orthorhombic TiWAl<sub>4</sub> (Amm2)
functional: MACE-MPA-0 (machine-learned potential)
bulk modulus: 147 GPa